{"formula": "Ni5Cu3", "sg": "Cmmm", "xc": "r2SCAN+rVV10", "magnetization M [Bohr magnetons per atom]": 0.35}
{"formula": "Mn2Co21B6", "sg": "Fm-3m", "xc": "DFT (PBEsol)", "magnetization M [Bohr magnetons per atom]": 0.85}